Calculations on anti-La2O3-type magnesium nitride with r2SCANh yield a calculated lowest direct bandgap of 3.01 eV, a mass density of 2.96 g cm⁻³ and an energy above the lowest-energy combination of other phases of 133 meV/atom. Measurements on Mg3N2 (Ia-3) find a density of 2.71 g/cm³ (specific gravity). Measurements on Mg3N2 (anti-bixbyite, Ia-3) find a band gap of 2.8 eV.